First-principles data

At the HSE12s level, a v_Ge^{0} center in Ca2Ir2GeSi (P4mm, no. 99) (24-site supercell) shows an electronic DOS in a window of about ±0.4 eV centered on the Fermi energy of 0.401 states/eV per atom.